{"compound": "orthorhombic YCo6Ge6", "space_group": "No. 63", "method": "DFT-PBE", "V/N [Å³ per atom]": 13.6}
{"compound": "trigonal Zn2SSe", "space_group": "No. 156", "system": "+3% equibiaxial strain in (0001)", "method": "HSE06@PBE", "computed minimum vertical band gap [eV]": 2.499}
{"compound": "cubic perovskite BTO", "method": "DFT-PBEsol", "ω_max(Γ) of the simulation cell [cm-1]": 737.6}
{"compound": "trigonal Ba3Zr2SnO9", "space_group": "No. 164", "method": "SevenNet-l3i5 (machine-learned potential)", "remark": "without LO-TO splitting", "highest phonon wavenumber at q = 0 (without LO–TO splitting) [cm-1]": 761}
{"compound": "Ba2ZrTiO6", "space_group": "P4/mmm", "system": "+2.4% uniaxial strain along [100]", "method": "DFT (LDA)", "energy difference ΔE with respect to the unstrained lattice [meV/atom]": 6.333, "σ_uniaxial (tensile > 0) [GPa]": 6.460}
{"compound": "ScGeInTe4", "system": "sheet", "method": "DFT (LDA)", "electronic density of states near the Fermi level (within about 0.2 eV) [states/eV per atom]": 0.420}
{"compound": "orthorhombic HfSi2O6", "space_group": "No. 21", "method": "revPBE", "computed minimum vertical band gap [eV]": 5.466}
{"compound": "Y2NiAlO6", "space_group": "R-3", "system": "+2% biaxial strain in the (0001) plane", "method": "DFT-PBEsol", "εzz (z normal to the (0001) plane) [%]": -1.488}
{"compound": "rhombohedral InGa5AlSb7", "space_group": "No. 160", "method": "DFT (r2SCAN)", "remark": "doubtful: so small a gap may close between the k-points", "computed band gap [eV]": 0.04}
{"compound": "PbHgSSe", "space_group": "R3m", "method": "SevenNet-l3i5 (machine-learned potential)", "formation energy from the elements [eV/atom]": -0.27}
{"compound": "orthorhombic W2SSe3", "space_group": "No. 25", "method": "PET-OMat-S+D3(BJ) (machine-learned potential)", "formation energy from the elements [eV/atom]": -0.65}
{"compound": "monoclinic lutetium niobate", "space_group": "No. 13", "method": "DFT-PBEsol", "average distance from the Lu site to its 6 nearest neighbors [angstrom]": 2.283}